formula  space group  method  mean density of states in a window of roughly ±0.4 eV centred on E_F [states/eV per atom]
NiTaGe  Pnma, orthorhombic  HSE06  0.368